Computed values

AlCuTa [Imma, orthorhombic]
functional: DFT-LDA
density of states within about 0.2 eV of the Fermi level: 0.530 states/eV per atom

AlHfSc [P4/nmm, tetragonal], fixed ScHfSn cell
functional: DFT (PBEsol)
resistivity at 300 K: 66.9 μΩ cm

BiSbSeTe2 [P2/m, monoclinic], -0.75% [010] uniaxial strain
functional: r2SCAN+rVV10
energy relative to the unstrained cell: 0.345 meV/atom
uniaxial stress, positive in tension: -0.466 GPa

O6SeTe [R-3, rhombohedral], +2.4% [0001] uniaxial strain
functional: r2SCAN+D3(BJ)-ATM
volume: 10.4 Å³/atom